Simulation summary

According to DFT (PBEsol), CrFe5Pt in R3m has an electronic density of states near the Fermi level (within about 0.2 eV) of 1.303 states/eV per atom, a spin polarization ratio near the Fermi energy of -33.36 % and a highest spin magnetic moment among all atomic sites of 2.695 μ_B. At the DFT (PBEsol) level, tetragonal CdTiGa2 in P4/mmm shows an electronic density of states near the Fermi level (within about 0.2 eV) of 0.351 states/eV per atom, a mean magnitude of the group velocity on the Fermi surface of 6.068 10⁵ m/s, a Hill-averaged shear modulus GH of 54.40 GPa, a polycrystalline Young's modulus (Hill) of 139.2 GPa, a second-order elastic constant C11 of 172.2 GPa and a second-order elastic constant C12 of 73.12 GPa. At the HSEsol level, tetragonal Pt5Cu in P4/mmm shows an electronic density of states near the Fermi level (within about 0.2 eV) of 0.945 states/eV per atom, a Hill-averaged shear modulus GH of 53.13 GPa, a polycrystalline Young's modulus (Hill) of 149.6 GPa, a second-order elastic constant C11 of 361.9 GPa, a second-order elastic constant C12 of 218.6 GPa and a second-order elastic constant C13 of 243.3 GPa. At the WC level, Au2CuSb in P4/mmm shows an electronic density of states near the Fermi level (within about 0.2 eV) of 0.275 states/eV per atom and a mean magnitude of the group velocity on the Fermi surface of 8.917 10⁵ m/s. According to DFT (PBEsol), monoclinic RuIrCo4 in C2/m has an electronic density of states near the Fermi level (within about 0.2 eV) of 1.443 states/eV per atom, a spin polarization ratio near the Fermi energy of -43.58 % and a highest spin magnetic moment among all atomic sites of 1.871 μ_B. According to OFR2, tetragonal WPt4 in I4/m (+2.4% (110) biaxial strain) has an electronic density of states near the Fermi level (within about 0.2 eV) of 0.868 states/eV per atom. According to hybrid DFT (HSE06), tetragonal ScZr4TiSi4 in P4/m has an electronic density of states near the Fermi level (within about 0.2 eV) of 0.643 states/eV per atom, a Hill-averaged shear modulus GH of 76.63 GPa, a polycrystalline Young's modulus (Hill) of 194.3 GPa, a second-order elastic constant C11 of 228.0 GPa, a second-order elastic constant C12 of 111.4 GPa and a second-order elastic constant C13 of 87.95 GPa. According to rev-vdW-DF2, tetragonal LaIr2Sn2 in I4/mmm (lattice fixed to that of LaIr2Ga2) has an electronic density of states near the Fermi level (within about 0.2 eV) of 0.494 states/eV per atom. At the OFR2 level, tetragonal Mn4Co3Ni in P4/mmm shows an electronic density of states near the Fermi level (within about 0.2 eV) of 0.705 states/eV per atom, a spin polarization ratio near the Fermi energy of 73.05 % and a highest spin magnetic moment among all atomic sites of 3.319 μ_B. According to DFT (r2SCAN), CoNi4Ag3 in Cmm2 (on the lattice of CoNi4Cu3) has an electronic density of states near the Fermi level (within about 0.2 eV) of 0.908 states/eV per atom, a spin polarization ratio near the Fermi energy of -69.25 % and a highest spin magnetic moment among all atomic sites of 1.857 μ_B. According to MN15-L, TiIr in P4/mmm (-0.8% uniaxial strain along [110]) has an electronic density of states near the Fermi level (within about 0.2 eV) of 0.919 states/eV per atom and a mean magnitude of the group velocity on the Fermi surface of 4.454 10⁵ m/s. At the DFT (LDA) level, CdPt5Pd2 in I4/mmm (+3.6% shear strain between [001] and [100]) shows an electronic density of states near the Fermi level (within about 0.2 eV) of 1.206 states/eV per atom. At the DFT (LDA) level, Hf3Ta2AlC2 in P3m1 shows an electronic density of states near the Fermi level (within about 0.2 eV) of 0.593 states/eV per atom. According to DFT (PBEsol), monoclinic Pt3Ni3Ge4 in Cm (pressure: 10 GPa) has an electronic density of states near the Fermi level (within about 0.2 eV) of 0.394 states/eV per atom. According to DFT (PBEsol), monoclinic Fe7Ni in P2/m has an electronic density of states near the Fermi level (within about 0.2 eV) of 1.061 states/eV per atom, a spin polarization ratio near the Fermi energy of 6.02 % and a highest spin magnetic moment among all atomic sites of 2.405 μ_B. According to HSEsol, Hg2CdTe3 in I4/mmm has an electronic density of states near the Fermi level (within about 0.2 eV) of 0.381 states/eV per atom. According to DFT (PBEsol), tetragonal FeAlSn in I4mm (lattice fixed to that of FeAlGe) has an electronic density of states near the Fermi level (within about 0.2 eV) of 0.473 states/eV per atom, a mean magnitude of the group velocity on the Fermi surface of 2.744 10⁵ m/s, a spin polarization ratio near the Fermi energy of -27.81 %, a Hill-averaged shear modulus GH of 85.83 GPa, a polycrystalline Young's modulus (Hill) of 231.0 GPa and a second-order elastic constant C11 of 274.6 GPa. According to r2SCAN-L, hexagonal YGe2 in P6/mmm has an electronic density of states near the Fermi level (within about 0.2 eV) of 0.473 states/eV per atom and a mean magnitude of the group velocity on the Fermi surface of 6.895 10⁵ m/s. At the DFT (PBEsol) level, Nb5CoZn4 in P4/mmm (on the lattice of Hf5CoZn4) shows an electronic density of states near the Fermi level (within about 0.2 eV) of 1.091 states/eV per atom, a spin polarization ratio near the Fermi energy of -5.20 %, a second-order elastic constant C11 of 49.96 GPa, a second-order elastic constant C12 of 131.8 GPa, a second-order elastic constant C13 of 132.6 GPa and a second-order elastic constant C33 of 52.27 GPa. According to DFT (r2SCAN), orthorhombic TaRu in Cmcm (lattice fixed to that of TaCu) has an electronic density of states near the Fermi level (within about 0.2 eV) of 0.988 states/eV per atom. According to DFT (PBEsol), tetragonal Au2Ag2Ga in P4/mbm (under uniaxial strain of -2% in the [110] direction) has an electronic density of states near the Fermi level (within about 0.2 eV) of 0.319 states/eV per atom and a uniaxial stress (tension positive) of -1.968 GPa. According to vdW-DF3-opt2, rhombohedral Rb4PtAs2 in R-3m has an electronic density of states near the Fermi level (within about 0.2 eV) of 0.910 states/eV per atom. At the DFT (r2SCAN) level, tetragonal TiAuAg in I4mm shows an electronic density of states near the Fermi level (within about 0.2 eV) of 0.463 states/eV per atom, a mean magnitude of the group velocity on the Fermi surface of 3.491 10⁵ m/s, a spin polarization ratio near the Fermi energy of 39.62 % and a highest spin magnetic moment among all atomic sites of 0.550 μ_B. According to DFT (r2SCAN), trigonal K2ZnCoH6 in P-3m1 has an electronic density of states near the Fermi level (within about 0.2 eV) of 0.139 states/eV per atom, a spin polarization ratio near the Fermi energy of 99.94 %, a Hill-averaged shear modulus GH of 19.29 GPa, a polycrystalline Young's modulus (Hill) of 47.84 GPa, a second-order elastic constant C11 of 46.39 GPa and a second-order elastic constant C12 of 16.18 GPa.